Task: estimate the r2SCAN meta-GGA result for Lu₂H₃As₃O₉ in No. 62.
Answer: net spin moment 0.00 Bohr magnetons per atom

Q: What does r2SCAN meta-GGA give for Ti₃CBi in No. 63?
A: The net spin moment is 0.00 Bohr magnetons per atom.

Task: estimate the r2SCAN meta-GGA result for Ir₂PbO₆ in No. 162.
Answer: net spin moment 0.22 Bohr magnetons per atom

Task: estimate the r²SCAN+U result for Ni2FeO2(BO3) in Pbam.
Answer: net spin moment 0.33 Bohr magnetons per atom

Q: What does r2SCAN meta-GGA give for Fe₆ZrGe₆ in No. 191?
A: The net spin moment is 0.00 Bohr magnetons per atom.

Task: estimate the HSE06 hybrid DFT result for ZnCa₂SeS₂ in No. 36.
Answer: net spin moment 0.00 Bohr magnetons per atom

Q: What does r²SCAN+rVV10 give for rock-salt sodium bromide in No. 225?
A: The net spin moment is 0.00 Bohr magnetons per atom.

Task: estimate the r²SCAN+rVV10 result for BiInBa in No. 156.
Answer: net spin moment 0.00 Bohr magnetons per atom

Task: estimate the r2SCAN meta-GGA result for CuRhZr in No. 62.
Answer: net spin moment 0.00 Bohr magnetons per atom

Q: What does r2SCAN meta-GGA give for Co₂₁Ti₂B₆ in No. 225?
A: The net spin moment is 0.88 Bohr magnetons per atom.

Task: estimate the r2SCAN meta-GGA result for Ir₄CeSrGe₄ in No. 123 (remark: the magnetic order is undecided).
Answer: net spin moment 0.00 Bohr magnetons per atom

Q: What does r2SCAN meta-GGA give for PdRhNb₆ in No. 200?
A: The net spin moment is 0.00 Bohr magnetons per atom.

Task: estimate the HSE06 hybrid DFT result for TiWO5 in C2/c.
Answer: net spin moment 0.00 Bohr magnetons per atom

Q: What does r2SCAN meta-GGA give for Rh₄Ce₄Si₃ in No. 15 (remark: the magnetic order is undecided)?
A: The net spin moment is 0.31 Bohr magnetons per atom.

Task: estimate the r2SCAN meta-GGA result for cubic double perovskite strontium magnesium tungstate.
Answer: net spin moment 0.00 Bohr magnetons per atom

Q: What does r2SCAN meta-GGA give for Nb5Ge in Cmmm?
A: The net spin moment is 0.00 Bohr magnetons per atom.

Q: What does optB86b-vdW give for PbCaTe₂ in No. 166?
A: The net spin moment is 0.00 Bohr magnetons per atom.

Task: estimate the r2SCAN meta-GGA result for Ni₁₃Mg₂Ca₃ in No. 166.
Answer: net spin moment 0.26 Bohr magnetons per atom

Q: What does r²SCAN+D4 give for tellurium(IV) fluoride in No. 19?
A: The net spin moment is 0.00 Bohr magnetons per atom.

Q: What does r²SCAN+rVV10 give for TiBi₇Sb₂₄Se₄₈ in No. 8 (remark: the magnetic order is undecided)?
A: The net spin moment is 0.01 Bohr magnetons per atom.

Task: estimate the r2SCAN meta-GGA result for NiGa2Se4 in P-3m1.
Answer: net spin moment 0.00 Bohr magnetons per atom

Task: estimate the rev-vdW-DF2 result for As₂Te₂S in No. 166.
Answer: net spin moment 0.00 Bohr magnetons per atom

Task: estimate the r²SCAN+rVV10 result for Sn5Se6 in R-3m.
Answer: net spin moment 0.00 Bohr magnetons per atom

Task: estimate the r²SCAN+rVV10 result for ThGdTe₆ in No. 6 (remark: the magnetic order is undecided).
Answer: net spin moment 0.00 Bohr magnetons per atom

Task: estimate the r²SCAN+rVV10 result for Sc₆Sb₅Se in No. 12.
Answer: net spin moment 0.00 Bohr magnetons per atom

Q: What does r2SCAN meta-GGA give for In₂₃Sc₈Li in No. 123?
A: The net spin moment is 0.00 Bohr magnetons per atom.

Q: What does r²SCAN+rVV10 give for PtSr₃Sb₂ in No. 62?
A: The net spin moment is 0.00 Bohr magnetons per atom.

Task: estimate the r2SCAN meta-GGA result for Ti20Ta4C12N in P-3m1.
Answer: net spin moment 0.00 Bohr magnetons per atom

Task: estimate the r2SCAN meta-GGA result for Ir₂Y₅Te₂ in No. 64 (remark: the magnetic order is undecided).
Answer: net spin moment 0.11 Bohr magnetons per atom

Q: What does r²SCAN+U give for ordered Sr₀.₂₅Ca₀.₇₅VP₂O₈ in No. 12?
A: The net spin moment is 0.00 Bohr magnetons per atom.

Task: estimate the r²SCANh result for Ag₅RbSe₃ in No. 125.
Answer: net spin moment 0.00 Bohr magnetons per atom

Q: What does r²SCANh give for BiAg₃Se₄ in No. 12?
A: The net spin moment is 0.00 Bohr magnetons per atom.